Simulation summary

We ran r2SCAN meta-GGA on BaPdSi3 [I4mm] and found that its formation energy from the elements is -0.50 eV atom⁻¹.
When RuTiW2 [Immm] is calculated with DFT (PBEsol), the formation energy from the elements is -0.18 eV atom⁻¹.
We ran DFT (PBEsol) on BrCl3KPdTl [Pm] and found that its formation energy from the elements is -1.10 eV atom⁻¹.
When Ga2Mg2SrZn2 [R-3m] is calculated with AM05 (remark: doubtful: it includes the strain energy of another functional's geometry), the formation energy from the elements is -0.28 eV atom⁻¹.
We ran DFT-LDA on NaCa2AlS4 [I-42m] (remark: doubtful: it includes the strain energy of another functional's geometry) and found that its formation energy from the elements is -1.64 eV atom⁻¹.
We ran DFT (PBEsol) on Ga3AlN2As2 [P3m1] and found that its formation energy from the elements is -0.23 eV atom⁻¹.
We ran r2SCAN meta-GGA on Ba2CaCl6 [P-62m] and found that its formation energy from the elements is -2.85 eV atom⁻¹.
When LaAuOS [Cmme] is calculated with WC, the formation energy from the elements is -2.06 eV atom⁻¹.
We ran optB88-vdW on Cs4H4SSe2Te [Cm] (remark: doubtful: it relaxed to a cell whose proportions differ from the given one's by over 8%) and found that its formation energy from the elements is -0.77 eV atom⁻¹.
When InNi4Sc [Cmmm] is calculated with HSE06 hybrid DFT, the formation energy from the elements is -0.21 eV atom⁻¹.
When C3Nb4Zr2 [P-3m1] is calculated with DFT (PBEsol), the formation energy from the elements is -0.55 eV atom⁻¹.
We ran WC on Cd4SSe2Te [P-4m2] (remark: doubtful: it includes the strain energy of another functional's geometry) and found that its formation energy from the elements is -0.51 eV atom⁻¹.
When F8SiSr2 [C2/m] is calculated with r2SCAN+D4, the formation energy from the elements is -3.91 eV atom⁻¹.
When AsCl6MgRb [P312] is calculated with HSE06 hybrid DFT, the formation energy from the elements is -1.45 eV atom⁻¹.
We ran DFT (PBEsol) on Cu3Ga2 [C2/m] and found that its formation energy from the elements is -0.08 eV atom⁻¹.
We ran MS0 on AgScSe2 [P-421m] and found that its formation energy from the elements is -1.16 eV atom⁻¹.